{"compound": "Ti2RhCu2Ge2Si2", "space_group": "P2_12_12_1", "system": "spin polarisation off", "method": "r2SCAN", "formation enthalpy [eV per atom]": -0.41}
{"compound": "Ni6Cu2Ge7Si", "space_group": "Pm", "method": "r2SCAN+rVV10", "formation enthalpy [eV per atom]": -0.18}
{"compound": "K8SrCaW4ReO20(AsO4)", "space_group": "R3", "method": "HSE06", "formation enthalpy [eV per atom]": -2.18}
{"compound": "Sr3ScInSb4", "space_group": "P-4m2", "method": "r2SCAN", "formation enthalpy [eV per atom]": -0.85}
{"compound": "YNbCo", "space_group": "R-3m", "method": "r2SCAN", "formation enthalpy [eV per atom]": 0.17}
{"compound": "Ru4B", "space_group": "P-6m2", "method": "r2SCAN", "formation enthalpy [eV per atom]": -0.09}
{"compound": "Sr3Au2O4", "space_group": "P2_1/c", "method": "r2SCAN", "formation enthalpy [eV per atom]": -2.06}
{"compound": "Mn2PdGa", "space_group": "I4/mmm", "method": "r2SCAN", "formation enthalpy [eV per atom]": -0.35}